1. Co (space group P63/mmc), randomly distributed Si_Co substitutional defects, 6.2 per 100 lattice sites, begun with parallel moments: PBEsol density of states at the Fermi level 0.87 states/(eV atom)
2. Nb (space group Im-3m), substrate-free layer, 1.15 nm thick, parallel to the (111) plane, 12 atomic layers: RPBE on rescaled r2SCAN geometries (remark: functionals differ widely on its moments) density of states at the Fermi level 1.14 states/(eV atom)
3. Al1 Pt1 (space group P213), substrate-free layer, 0.69 nm thick, parallel to the (110) plane, 12 atomic layers, both faces Al-terminated and cut 0.65 Å above the next Al/Pt layer: PBEsol + non-self-consistent spin-orbit coupling on rescaled r2SCAN geometries density of states at the Fermi level 0.530 states/(eV atom)
4. Al1 Ni1 (space group Pm-3m), substrate-free layer, 3.04 nm thick, parallel to the (110) plane, 15 atomic layers, with 8.6 N atoms/nm² adsorbed in an ordered layer on the top face: RPBE on rescaled r2SCAN geometries density of states at the Fermi level (per atom of the conductor) 0.443 states/(eV atom)
5. Al1 Ru1 (space group Pm-3m), randomly distributed Al_Ru substitutional defects, 2.8 per 100 lattice sites, or 6% of the Ru sites: PBEsol density of states at the Fermi level 0.71 states/(eV atom)
6. Si2 Ti1 (space group Fddd), free-standing wire, 1 nm across and running along [001],, with a the shortest axis and c the longest, 48 atoms per repeat, as Ti16Si32: PBEsol on rescaled r2SCAN geometries (remark: partly reconstructed from the ideal cut; functionals differ widely on its moments) density of states at the Fermi level 0.614 states/(eV atom)
7. Ir (space group Fm-3m), substrate-free layer, 1.78 nm thick, parallel to the (111) plane, 8 atomic layers, with 7.8 F atoms/nm² adsorbed in an ordered layer on the top face: RPBE on rescaled r2SCAN geometries density of states at the Fermi level (per atom of the conductor) 0.949 states/(eV atom)
8. Ag (space group Fm-3m), free-standing wire, 0.78 nm across and running along [110],, 8 atoms per repeat: r2SCAN density of states at the Fermi level 0.264 states/(eV atom)